Simulation summary

Formula  Space group  Method  Remark  Result
CmSeI  Pmmn  HSE06  -  calculated band gap 3.1 eV
Ir<sub>2</sub>TaYSb<sub>2</sub>  Pmn2<sub>1</sub>, #31  r²SCAN  -  volume 21 Å³ per atom
HfNa<sub>4</sub>O<sub>4</sub>  P-1, #2  r²SCAN  -  calculated band gap 3.5 eV
LaYRh2  Amm2  r²SCAN  -  states at the Fermi level 0.26 per eV per atom
Sr<sub>5</sub>O<sub>4</sub>  I4/m, #87  r2SCAN shifted to the HSE06 gap  -  refractive index at 589 nm (across c) 2.07; refractive index at 589 nm (along c) 3.96
Pt<sub>6</sub>Rh<sub>2</sub>Nb  P4<sub>2</sub>/mnm, #136  r²SCAN  -  resistivity times mean free path along worst axis 10.1 ×10⁻¹⁶ Ω m²
BaAg2P4  Fddd  r²SCAN  -  plasma frequency 1.43 eV; rms Fermi velocity 4.66 ×10⁵ m/s; resistivity times mean free path 115 ×10⁻¹⁶ Ω m²; lowest plasma frequency 1.31 eV; highest plasma frequency 1.56 eV; resistivity times mean free path along best axis 101 ×10⁻¹⁶ Ω m²
Tc<sub>2</sub>BaO<sub>8</sub>  C2/m, #12  r²SCAN  -  electron density of states mass 6.4 m_e; effective density of conduction states at 300 K 4.1e+20 per cm³; distance to the next conduction band 0.06 eV; hole mass 4.0 m_e; hole density of states mass 9.6 m_e; effective density of valence states at 300 K 7.5e+20 per cm³
CaZrRh  P4/nmm  r²SCAN  -  interband ε2 (0.5 eV) 10; interband ε2 (0.75 eV) 12; interband ε2 (1 eV) 23; interband ε2 (1.25 eV) 27; interband ε2 (1.5 eV) 24; interband ε2 (2 eV) 11
NaIn5Br6  C2/m  HSE06  -  calculated band gap 1.5 eV
In<sub>7</sub>Sb  Fm-3m, #225  r²SCAN  elastically unstable  density 7.18 g/cm³
Y6In3Al  P21/m  r²SCAN  -  nearest neighbours (Y–Al) 3.03 Å; nearest neighbours (Y–In) 3.07 Å
Al<sub>3</sub>Zn<sub>4</sub>MgBa<sub>2</sub>  P-4m2, #115  r²SCAN  -  quadrupole coupling size (Mg) 3.18 MHz; highest NQR line (Mg) 0.953 MHz
TcRb<sub>6</sub>P<sub>4</sub>  P6<sub>3</sub>mc, #186  HSE06  -  sizes of the largest moments within atomic spheres (Tc) 0.35 μB
Ca2Ni3Ga  P63/mmc  r²SCAN  -  width of hyperbolic range 0.00 eV; mean interband ε2 from 800 to 2500 nm 40
TlIrIO6  P312  HSE06  -  sizes of the largest moments within atomic spheres (Ir) 0.46 μB; sizes of the largest moments within atomic spheres (O) 0.13 μB